DFT results

[(RPA+rSE)@PBEsol//r2SCAN+rVV10] initially bare bixbyite Y2O3(111), after replacing 3.1 O per nm² by 2 Br each, reaction O(surface) + 2 HBr(g) → 2 Br(surface) + H2O(g), 1.94 nm² cell (remark: not checked against measurements; a rebuilt layer, which a real surface needn't reach; rSE may overbind here): avg. reaction energy, zero to current coverage = -3.05 eV